Calculated properties

La2TaNbO8 in C2, -2.25% biaxial strain in the (100) plane
functional: r2SCAN
longest Ta–neighbour distance in the first coordination sphere: 1.945 Å
ε⊥ (normal to the (100) plane): 1.910 %

LiYS₂ in R3̄m
functional: PBEsol
static dielectric constant κ: 17.5

Hf₂CN in P4/mmm
functional: PET-OMat-S (machine-learned potential)
E − E(R3̄m ordering): 3.229 meV per atom

MoSSe, nanosheet
functional: PBE
electron affinity χ: 4.09 eV

VSnSe₄, nanosheet, +2% uniaxial strain along a shortest lattice vector, other dimensions held
functional: PBEsol
workfunction: 5.47 eV

Y2ScGaN4 in P4mm, on the lattice of Y2ScInN4
functional: PET-OMAD-S (machine-learned potential)
remark: without LO-TO splitting
top zone-centre optical mode: 664 1/cm

LuYAl2O6 in R32
functional: PBE
remark: without LO-TO splitting
top zone-centre optical mode: 739 1/cm

Ca₃NAs in Pm3̄m
functional: PBE
computed VBM–CBM gap: 0.63 eV

Cr₂Pt₂SnSb in R3m
functional: PBEsol
remark: not the ground state
magnetic moment per atom: 0.95 μB/atom

Ti2Ag in I4/mmm, +1% biaxial strain in the (001) plane
functional: PBEsol
lattice parameter a: 2.928 Å
length of lattice vector c: 11.70 Å
calculated density: 6.742 g/cm3
average nearest-neighbor distance: 2.807 Å
shortest Ag nearest-neighbour distance: 2.881 Å
longest Ag–neighbour distance in the first coordination sphere: 2.928 Å
measured: unstrained Ti2Ag (MoSi2 type (C11b), I4/mmm): a = 2.96, c = 11.85 Å (converted to the accepted unit cell)

NbW₃Se₈ in Pmm2, -1% biaxial strain in the (010) plane
functional: PBE+D3(BJ)
remark: doubtful
density of states N(E) averaged over approximately EF ± 0.4 eV: 0.273 states/eV per atom

Cu3Se2 in P-421m, +6.75% shear strain between [001] and [110]
functional: PBEsol
density of states N(E) averaged over approximately EF ± 0.2 eV: 0.755 states/eV per atom
energy relative to the unstrained structure: 5.429 meV per atom